Calculated properties

dissociative electron ionisation of an isolated Ir(O)H$_{2}$ molecule into IrH$_{2}$⁺, atomic oxygen and 2 outgoing electrons / ωB97M-V//ωB97X-D3(BJ) (remark: not checked against measurements) / thermochemical threshold E$_{th}$(0 K) 13.16 eV